compound	case	method	remark	result
Ta(N(CH$_3$)$_2$)5(NH$_3$)(ads) → Ta(N(CH$_3$)$_2$)5(ads) + NH$_3$(ads) on the N-terminated ε-TaN(10$\bar{1}$1) surface	-	harmonic transition-state theory on r2SCAN+rVV10//rev-vdW-DF2	the same calculation in rev-vdW-DF2 missed its lab check on barriers	log10 of the forward rate constant in s⁻¹ (200 °C) 10.0; log10 of the forward rate constant in s⁻¹ (300 °C) 10.1; log10 of the forward rate constant in s⁻¹ (400 °C) 10.3
H split-off from the Ru(C$_6$H$_6$)(chd) adsorbate, leaving Ru(cyclo[CCHCHCHCHCH])(chd)* and H*, on Ru(10$\bar{1}$5) precoated with 5.9 NH per square nanometre	1.69 nm² cell, chd: 1,3-cyclohexadiene	harmonic transition-state theory on RPBE//rev-vdW-DF2	the layer rearranges into a higher form than its reference, and a lower one may exist; the search may have missed a lower arrangement of the layer; may be too fast, as any rise to the separated fragments isn't counted; the reactant is unbound in this method, so this means little	log10 of the forward rate constant in s⁻¹ (200 °C) 5.7; log10 of the forward rate constant in s⁻¹ (300 °C) 6.9; log10 of the forward rate constant in s⁻¹ (400 °C) 7.8
SiHI$_2$–H bond-breaking step SiH$_2$I$_2$* → SiHI$_2$* + H* on Si-terminated NbSi$_2$(10$\bar{1}$2) with 7.8 CH$_3$ nm⁻² preadsorbed	1.53 nm² cell	harmonic transition-state theory on rev-vdW-DF2	this method missed its lab check on clean surfaces' barriers; the surface itself rearranges; an adsorbed state may be short-lived; it may split as it lands; the layer rearranges into a higher form than its reference, and a lower one may exist; may include a further rebuilding of the surface	log10 of the forward rate constant in s⁻¹ (200 °C) 1.8; log10 of the forward rate constant in s⁻¹ (300 °C) 3.7; log10 of the forward rate constant in s⁻¹ (400 °C) 5.0
the reaction Si3H8* + F* → SiH3SiH2SiH2* + HF* on Si-terminated PtSi(011) (axes b < a < c) precovered with 5.1 F per nm²	1.58 nm² cell	harmonic transition-state theory on RPBE//rev-vdW-DF2	it may split as it lands; the surface itself rearranges	log10 of the forward rate constant in s⁻¹ (200 °C, per site at unit coverages) -9.2; log10 of the forward rate constant in s⁻¹ (300 °C, per site at unit coverages) -5.4; log10 of the forward rate constant in s⁻¹ (400 °C, per site at unit coverages) -2.7
reaction AlH2(acac)* → AlH(acac)* + H* on Al/Cu-terminated θ-CuAl2(101)	acac: acetylacetonate	harmonic transition-state theory on r2SCAN+rVV10//rev-vdW-DF2	the same calculation in rev-vdW-DF2 missed its lab check on barriers; the surface itself rearranges	log10 of the forward rate constant in s⁻¹ (200 °C) 11.8; log10 of the forward rate constant in s⁻¹ (300 °C) 12.0; log10 of the forward rate constant in s⁻¹ (400 °C) 12.1; log10 of the backward rate constant in s⁻¹ (300 °C, per site at unit coverages) 8.8; log10 of the reaction probability per collision from the gas (300 °C) 0.0
the reaction Co(CO)4* → Co(CO)3* + CO* on Co/Si-terminated CoSi(100) precovered with 2.6 N(CH3)2 per nm²	1.17 nm² cell	harmonic transition-state theory on rev-vdW-DF2	this method missed its lab check on clean surfaces' barriers; an adsorbed state may be short-lived; it may split as it lands; the barrier may be too high, as the path starts above the reactants' lowest state; the saddle is mainly another motion than the bond's breaking; may be too fast, as any rise to the separated fragments isn't counted	log10 of the forward rate constant in s⁻¹ (200 °C) 7.6; log10 of the forward rate constant in s⁻¹ (300 °C) 8.5; log10 of the forward rate constant in s⁻¹ (400 °C) 9.0
cleavage reaction N$_2$H$_4$(a) → 2 NH$_2$(a) on the PF$_3$-covered Rh(111) facet (3.0 PF$_3$ per square nanometre)	1.01 nm² cell	harmonic transition-state theory on rev-vdW-DF2	this method missed its lab check on clean surfaces' barriers	log10 of the forward rate constant in s⁻¹ (200 °C) 8.9; log10 of the forward rate constant in s⁻¹ (300 °C) 9.7; log10 of the forward rate constant in s⁻¹ (400 °C) 10.3; log10 of the backward rate constant in s⁻¹ (300 °C, per site at unit coverages) -1.1
loss of one O atom from adsorbed HCOOH to the Ir(211) surface, leaving CHOH* and O*, at a CO precoverage of 9.1 per nm²	1.09 nm² cell	harmonic transition-state theory on RPBE//rev-vdW-DF2	the barrier may be too high, as the path starts above the reactants' lowest state; the reactant is unbound in this method, so this means little	log10 of the forward rate constant in s⁻¹ (200 °C) -6.1; log10 of the forward rate constant in s⁻¹ (300 °C) -2.9; log10 of the forward rate constant in s⁻¹ (400 °C) -0.6